MACE-MPA-0 (machine-learned potential) gives CoFeNi2 (Pmmm) a lowest optical phonon at the zone centre (negative if imaginary) of 138.4 cm⁻¹.
DFT (PBEsol) predicts that CdMgO4Zn2 (P3m1) has a lowest optical phonon at the zone centre (negative if imaginary) of 45.85 cm⁻¹.
DFT (PBE) predicts that a 2D sheet of CrTa3Te8 (remark: not the ground state) has a theoretical band gap of 0.0 eV.
DFT (PBE) gives Br3Cl3Cs2Pb2 (Amm2) a mean electron effective mass of 0.26 m_e.
PET-MAD-S 1.6 (machine-learned potential) gives cadmium tin diphosphide chalcopyrite a volume of 26 Å³/atom.
SevenNet-0 (machine-learned potential) gives a neutral H interstitial in Nb2GaC (P63/mmc) (32-atom cell, from the pure elements) a formation energy of 0.6 eV.
r²SCAN+D4 gives PrSi2Zn3 (P6/mmm) a density of states within about 0.4 eV of the Fermi level of 0.731 states/eV per atom, a spin polarisation near the Fermi level of 42.15 % and a largest spin moment on one atom of 2.104 μB.
DFT (r2SCAN) gives hP12-tungsten diboride a density of states within about 0.4 eV of the Fermi level of 0.259 states/eV per atom.
DFT (PBE) gives the (001) surface of HfOS (P213) (8.4 Å film) (remark: doubtful: it includes the strain energy of another functional's geometry) a surface energy of 1.4 J/m2.
DFT (PBE) predicts that niobium on the titanium site (NbTi) (site 3 of 3) in C2HfN2Ti3 (Pm) (1 in 12) has a substitution energy of 0.9 eV.
DFT (PBEsol) gives a neutral silicon-on-carbon antisite (SiC) in C4Si3Sn (P-43m) (64-atom cell, from the pure elements) (remark: doubtful: it includes the strain energy of another functional's geometry) a formation energy of 2.9 eV.
DFT (r2SCAN) predicts that the (100) surface plane of Al2CO (aluminium monoxycarbide) (Ima2) (7.9 Å film) has an electron affinity of 4.4 eV.
DFT (PBEsol) gives Ge substituting for Al (site 2 of 2) in GaAl3As4 (P-3m1) (1 in 12) a substitution energy of 0.9 eV.
DFT (r2SCAN) gives antimony on the germanium site (SbGe) in ZnGeN2 (zinc germanium dinitride) (P3m1) (1 in 9) a net spin moment of the cell of 0.926 μB and a largest spin moment on one atom of 0.143 μB.
DFT (PBE) predicts that the AuBi2(111) surface (Fm-3m) (4.1 Å film) has a mean distance to the nearest neighbour of 3.006 Å, a distance between the film's outermost nuclei of 1.649 Å and a shortest distance between two atoms of 3.006 Å.
PBE+D3(BJ) gives a neutral vacant tungsten site (VW) in NbS2Se2W (P-6m2) (24-atom cell) a density of states within about 0.4 eV of the Fermi level of 0.674 states/eV per atom.